WMnMg2O6 (R3) by r2SCAN meta-GGA → E_f -2.56 eV per atom
Rh13Fe4Nd2 (R3m) by r2SCAN meta-GGA → E_f -0.24 eV per atom
PdNb7Zr8C16 (P-1) by r2SCAN meta-GGA → E_f -0.69 eV per atom
Ge5Te6 (R-3m) by r2SCAN meta-GGA → E_f -0.02 eV per atom
Bi2MgCa2 (Cmc21) by r2SCAN+rVV10 → E_f -0.90 eV per atom
Ni8Mg3Gd (R3m) by r2SCAN meta-GGA → E_f -0.23 eV per atom
Nb4SrBaN8 (P-31m) by r2SCAN meta-GGA → E_f -1.23 eV per atom
CsCl-type MgO by r2SCAN+rVV10 → E_f -2.24 eV per atom [measured: MgO (periclase, Fm-3m): formation enthalpy -143.84 kcal/mol]
Al12Pt7Y2 (P-6) by r2SCAN meta-GGA → E_f -1.07 eV per atom
NiP (Cmc21) by r2SCAN meta-GGA → E_f -0.44 eV per atom
Rh6CaGeSb3 (P-6m2) by r2SCAN meta-GGA → E_f -0.64 eV per atom
Ga4CdSb4Se (R3m) by r2SCAN meta-GGA → E_f -0.33 eV per atom
Ni3La7 (P63mc) by r2SCAN meta-GGA → E_f -0.20 eV per atom
AlGa7Ag8Te8S8 (P1) by HSEsol → E_f -0.50 eV per atom
In2IrNd (Cmcm) by r2SCAN+rVV10 → E_f -0.66 eV per atom
TiCd2O4 (Fd-3m) by r2SCAN meta-GGA → E_f -2.13 eV per atom